Computed values

r2SCAN+rVV10 gives a single aluminum adatom on aluminum (111) with indium on a quarter of the top-layer lattice sites (remark: the added element's arrangement is assumed) a shortest interatomic distance to Al at the equilibrium adsorption site (lowest in energy) of 2.71 Å, an adatom height at the lowest-energy site, relative to the outermost atom of the clean surface of 0.86 Å, a net Bader charge at the lowest-energy adsorption site of 0.09 e and an absolute Hirshfeld spin moment of the adatom at its most stable site of 0.00 μB.